First-principles data

HSE06 hybrid DFT run on LiSbO3 (R-3) finished: computed minimum direct energy gap = 5.10 eV
HSEsol run on Ti5Nb2O14 (Cmmm) finished: computed minimum direct energy gap = 0.70 eV, mass per unit volume = 4.84 g cm⁻³, decomposition energy (negative if stable) = 24 meV atom⁻¹
r2SCAN+U run on Ni₄TiGeO₈ (R3m) finished: magnetization M = 0.00 Bohr magnetons per atom
isotropic Eliashberg theory in r2SCAN run on PrMg2Rh (Cmcm) finished: T_c from the isotropic Eliashberg equations using r2SCAN with any SOC correction applied = 1.0 K
r2SCAN+rVV10 run on tolovkite (IrSbS) (P213), (110) surface finished: surface energy σ = 1.89 J/m^2
r2SCAN meta-GGA run on FeNi₅P (P4/mmm) finished: K_0 = 208 GPa
r2SCAN meta-GGA run on PbPdF₆ (R3̄) finished: modulus of rigidity = 10 GPa, tensile modulus = 25 GPa
r2SCAN+rVV10 run on AgCu₂AsTe₄ (I4̄), (100) facet finished: WF = 4.84 eV
r2SCAN meta-GGA run on AgSbSe (Pnma) finished: r2SCAN λ_ep at a hole doping of 0.1 h⁺/atom = 0.25, logarithmic average phonon frequency ω_log at 0.1 holes per atom in r2SCAN = 6.2 meV, anisotropic T_c at a doping of 0.1 holes per atom (r2SCAN) = 0.0 K, SC transition temperature (r2SCAN, hole-doped, 0.1 h⁺/atom) = 0.0 K
strained cells' stresses (r2SCAN) run on Ba₂ZnAs₂ (Ibam) finished: P-wave modulus M as provided to AMSET = 70 GPa
r2SCAN meta-GGA run on LaPr₃Ga₄O₁₂ (Pm), (121) facet finished: surface energy σ = 1.31 J/m^2
r2SCAN+rVV10 run on Pr2NCl (P63/mmc), (10-10) surface finished: surface energy σ = 1.15 J/m^2
Boltzmann equation in r2SCAN+rVV10, with S's mass set to 79 run on MgIn₂Se₂S₂ (R3̄m), temperature: 300, grain: 50, mass of: S, mass: 79.0 finished: relative coherence contribution to the lattice thermal conductivity at 300 K (BTE, r2SCAN, one element's mass changed) = 1.79 %, Γ_4ph/Γ_total of heat-carrying phonons at 300 K (r2SCAN, BTE, mass of one element changed) = 12.0 %, mean free path above which phonons carry half of the heat at 300 K (Boltzmann transport equation, r²SCAN, altered mass for one element) = 47.0 nm, a-axis lattice thermal conductivity κ_lat at 300 K with mass substitution on one element (r2SCAN, phonon BTE) = 8.94 W/mK, κ_L along b at 300 K (r2SCAN, phonon BTE, modified mass for one element) = 8.94 W/mK, c-axis lattice thermal conductivity at 300 K from the Boltzmann transport equation in r2SCAN with the atomic mass of one element altered = 1.43 W/mK
Meep, on r2SCAN run on ZrBi (Cmcm) finished: wire-grid polarisation extinction ratio for 365 nm light = 37.3 dB, WGP transmission T (λ = 365 nm) = 63 %
r2SCAN meta-GGA run on pyroxene-type BiGaO₃ finished: cell volume per atom = 14.0 A^3/atom
r2SCAN meta-GGA run on LaFe₉Si₄ (I4/mcm) finished: modulus of rigidity = 64 GPa, tensile modulus = 162 GPa